CuAlAsI (R3m) was studied in hybrid DFT (HSE06), where its theoretical band gap equals 2.3 eV.
LiCdInS2 (P3m1) was studied in hybrid DFT (HSE06), where its theoretical least direct gap equals 1.67 eV, its density equals 4.09 g/cm³ and its energy above competing phases equals 135 meV/atom.
CoSCl (Pmmn) was studied in hybrid DFT (HSE06), where its theoretical least direct gap equals 1.30 eV.
MoO3·H2O (C2) was studied in r2SCAN+rVV10, where its magnetic moment equals 0.0 μB per atom.